Calculated properties

DFT (PBEsol) gives ordered Hf0.5Ti0.5O2 (#7) a mean distance from the Ti site to its 7 nearest neighbours of 2.119 Å.
PET-OMat-S (machine-learned potential) gives Bi2FeO6Sc (#146) a bulk modulus of 103 GPa.
DFT (PBEsol) predicts that BrFe2P (#166) has a volume of 14.6 Å³ per atom.
DFT (PBE) gives PbFCl-type OSZr (remark: without LO-TO splitting) a highest zone-center phonon of 550 cm⁻¹.
rev-vdW-DF2 gives Ge3Si (P-6m2) (+2% uniaxial strain along [0001]) (remark: doubtful: the gap is so narrow that the bands may be crossed or inverted) a calculated band gap of 0.06 eV.
DFT (r2SCAN) predicts that ordered Mg0.5Zn0.5S (#8) has a calculated smallest direct gap of 3.444 eV.
DFT (r2SCAN) gives a freestanding sheet of ordered Mg0.5Cd0.5Cl2 an ionization energy of 8.31 eV.
DFT (PBE) gives GeHfO4 (#65) (+2% biaxial strain parallel to (001)) a hole mass (harmonic mean over directions) of 1.785 m_e.
DFT (PBE) predicts that Nb2P3Ta (#43) has a volume of 15.9 Å³ per atom.
DFT (PBE) predicts that AlP2Sc (#156) (at a pressure of 2 GPa) has a volume of 22.9 Å³ per atom.
DFT (LDA) gives GaIn3SSe3 (#156) (remark: without LO-TO splitting) a highest zone-center phonon of 281 cm⁻¹.
PBE0 gives O9Pb3SnTi2 (#8) a calculated smallest direct gap of 4.126 eV.
DFT (PBE) predicts that Cu (#225) has a density of states within about 0.2 eV of the Fermi level of 0.306 states/eV per atom and a mean Fermi velocity of 10.86 10⁵ m/s.
PET-OMat-S (machine-learned potential) predicts that NdO5PbV2 (#123) has an elastic constant C44 of 26.97 GPa, a Poisson's ratio (Hill average) of 0.355, a longitudinal speed of sound in a polycrystal of 4.765 km/s, a transverse speed of sound in a polycrystal of 2.260 km/s and an elastic Debye temperature of 316.9 K.
DFT (PBE) gives AlAs2Ga2Sb (#156) a bulk modulus of 54 GPa.
GFN1-xTB (tight binding) predicts that Al2AsGa4P5 (#25) has a volume of 22.2 Å³ per atom.